Computed values

solid Ti(mmp)2(OtBu)2, molecular crystal, space group P212121, 4 formula units per primitive cell, hypothetical packing copied from the Hf analogue, an ordered model of a disordered crystal; rev-vdW-DF2; mean Ti-O bond length 2.044 Å; shortest intermolecular H-H contact 2.14 Å; shortest intermolecular C-H contact 2.84 Å; shortest intermolecular O-H contact 2.63 Å